bare W(110), surface W atom (bonded to H and 10 W; level with the adsorbate-free surface's top heavy atom; one of 7 alike) beside the adsorbed product of the step SiH2* → SiH* + H* (earlier: SiH4 dissociates at its bond to H, then the fragment gives H to the face), coverage 0.88 per nm² by PBEsol ΔSCF on r²SCAN+rVV10 geometries (remark: its lab check passed, but had no case like this; the product may have lower forms) => core-level W 4f7/2 binding energy (from the Fermi level, calibrated to one measured line) 31.21 eV, core-level W 4f7/2 binding-energy shift (relative to the substrate's own line) -0.18 eV